Calculated properties

According to r2SCAN+rVV10, the reaction N-H* + MoO2Cl2 → N-MoO2Cl* + HCl at a full inhibitor layer of methanesulfonic acid (bound by MeSO3H + NH2* → CH3SO3* + NH3; 3.4 per nm²) on a-Si3N4 slab terminated by NH2 (4.3 nm⁻²) and NH (4.3 nm⁻²) (1.16 nm² periodic slab model) (remark: not checked against measurements; its edge-sharing tetrahedra may be unusually reactive; one patch of a glass that a learned potential made; the slab has a lower form) has a saddle-point energy relative to the isolated reactants of 0.90 eV, a ΔE‡ (from the adsorbed state) of 1.70 eV, a reaction energy with the products still adsorbed, referenced to the separated reactants of 0.00 eV and a reaction energy from the separated reactants to the separated products of 0.30 eV. At the r2SCAN with semicore states level, an O atom (bonded to 2 In and 2 Zn at 1.99 to 2.27 Å) in amorphous In-Zn-O with In:Zn = 1:5 (quenched sample no. 2, free of defects) (remark: such values missed their lab check; a learned potential made the glass) shows a ¹⁷O NMR quadrupolar coupling parameter C_Q of 2.28 MHz. At the RPBE level, Cu3Au-type VIr3 (remark: not checked against measurements) shows a ballistic conductance per unit area across the (001) plane of 0.715 ×10¹⁵ S/m², a ballistic conductance per unit area across the (110) plane of 0.689 ×10¹⁵ S/m², a ballistic conductance per unit area across the (111) plane of 0.704 ×10¹⁵ S/m² and a mean ballistic G/A, averaged over all planes of 0.700 ×10¹⁵ S/m². According to HSE06 on r2SCAN geometries, an O atom (bonded to 1 In and 2 Ga; 3.17 Å from the defect) at an O vacancy holding one H (charge -1; as H on metal; the missing O was bonded to 2 In and 1 Ga; nearest metals Ga at 1.7 Å, In at 1.8 Å, In at 2.2 Å, Ga at 3.3 Å and Zn at 3.5 Å) in amorphous InGaZnO4 (cooled at 3 K/ps) (remark: such values missed their lab check; a learned potential made the glass; it may ionize in a larger cell; metals trap two of the electrons, and in HSE06 such forms are almost never as stable as charge +1) has a ¹⁷O NMR quadrupolar coupling parameter C_Q of 5.80 MHz. At the r2SCAN-D4//ωB97X-D3(BJ) level, dissociative ionization of gas-phase GeF2(OH)2 by electron impact to give GeF(OH)2⁺ + F + 2e⁻ (remark: not checked against measurements) shows a 0 K thermochemical threshold energy of 13.80 eV. According to RPBE on r2SCAN geometries, As on Mo's site at the coherent twin boundary on (112) in Mo (Im-3m) (remark: not checked against measurements) has an E_seg at the site nearest the fault plane, negative for binding of -0.156 eV and a minimum segregation energy among sites near the fault, negative if attractive of -0.342 eV. According to r2SCAN ΔSCF on r2SCAN+rVV10 geometries, a C atom (bonded to 2 H, N and C) of intact adsorbed BuNH2 on bare TiN (100) substrate (surface concentration Γ = 0.86 nm⁻²) (remark: its lab check passed, but had no case like this; the hole is probably overscreened in this small cell) has a C 1s BE (vs. E_F, one-point calibration to experiment) of 287.46 eV. According to HSE06, an O atom (bonded to 2 Hf at 1.91 to 1.97 Å with an angle of 144°; 2.3 Å into the amorphous HfO2 from the SiO2/HfO2 interface nearest the channel's upper face) in a stack of La-incorporated HfO2/SiO2 on Si(001) (remark: one small model of the interface) has a ground-state intrinsic atomic orbital charge q_IAO of O of -0.73 e. At the DD-PBE0 on HSE06 geometries level, a substitutional Ni impurity at the Hf site in monoclinic HfO2 (P2_1/c) (charge -1, spin 1/2, about C1 symmetry, nucleus: Ni with 6 O at 1.86 to 2.22 Å, part of the defect and with the most spin) (remark: transition-metal guests' couplings missed their lab check; the ground state is unsure; much of the isotropic part may be the PAW potential's error; the orbital term is left out, and may be large) shows a ⁶¹Ni isotropic hyperfine coupling constant a_iso of 47.2 MHz. At the r2SCAN+rVV10//rev-vdW-DF2 level, the dissociation of adsorbed Si2Cl6 into 2 adsorbed SiCl3 on Si-terminated PtSi(011) (lattice parameters b < a < c) (remark: not checked against measurements) shows a reaction energy with each species adsorbed separately of -2.02 eV. At the PBEsol + Boltzmann transport level, ScAl(110) surface (CsCl prototype) with one carbon adatom per simulation cell (128 Å² surface supercell) (remark: the same calculation in r2SCAN missed its lab check on pure metals; the bare face reconstructs in this cell; includes a change of the whole surface's reconstruction) shows a diffusivity of surface scattering, 1 - p (0 if perfectly specular) of 0.300, a dρ/d(1/t) per surface in the thick-film limit, averaged over transport directions of 11.37 μΩ cm nm, a Δρ·d per surface, thick-film limit, I ∥ [001] of 11.37 μΩ cm nm, a Δρ·d per surface, thick-film limit, I ∥ [1-10] of 11.38 μΩ cm nm, a σ_diff per defect of 32.7 Å² and a rise in ρd above the clean-surface value, normalised to one defect per nm² of 12.40 μΩ cm nm. At the ωB97X-D3(BJ) level, gaseous Se(CF3)2⁻ (doublet, anion of: bis(trifluoromethyl)selenium) shows a Hirshfeld charge on Se of -0.34 e, a least positive Hirshfeld charge on one trifluoromethyl ligand of -0.39 e, a most positive Hirshfeld charge on one trifluoromethyl ligand of -0.27 e, a Hirshfeld N_α − N_β for the Se atom of 0.40, a lowest Hirshfeld spin population on one trifluoromethyl ligand of 0.03 and a highest Hirshfeld spin population on one trifluoromethyl ligand of 0.58. At the r2SCAN on r2SCAN+rVV10 geometries level, the reaction Si-O + H2 → Si-H + H-O of one molecule with one Si-O bond in methylated silica glass (SiCOH) with equal numbers of methyl groups and Si atoms (simulation cell Si22C22O33H66) (one representative site, d(Si–O) = 1.64 Å, ∠Si–O–Si = 149°, attacked Si bound to 2 O + 2 C, leaving O to 2 Si) (remark: not checked against measurements; the glass is a bond-switching model) shows an energy of the pre-reaction complex relative to the gas-phase molecule and the bare glass of 0.12 eV. According to r2SCAN on r2SCAN+rVV10 geometries, a surface W atom (bonded to 10 W, and to Mo of the adsorbate; level with the adsorbate-free surface's top heavy atom; one of 2 alike) beside reacted MoOCl4 (split into Cl2Mo (on W), O (on W) and 2 × Cl (on W)) on bare W(110) (coverage 0.88 per nm²) (remark: other products may be lower) has a Q_Bader of W (ground state) of -0.01 e, a W Bader charge (core-hole state, incl. hole charge) of -0.64 e and an initial-state ΔBE(W 4f7/2) range across like atoms (max − min) of 0.05 eV. At the RPBE level, Al on Ti's site paired with one Ti vacancy in Al2Ti (Cmmm) (with the a axis shorter than b) (remark: not checked against measurements; uses lower magnetic states in which it wasn't relaxed) shows a complex binding energy (Ti vacancy and Al on Ti's site, > 0 is attractive) of 0.15 eV. According to DD-r2SCAN, a substitutional As impurity at the O site in m-ZrO2 (global-minimum configuration found for each charge state) (remark: not checked against measurements) has a (+/−) CTL above the VBM of 3.86 eV, a pressure coefficient of the (+1/-1) transition level relative to the valence band maximum of -32 meV/GPa and a pressure dependence of the (+1/-1) level depth below E_C, d(E_C − E_T)/dP of 34 meV/GPa.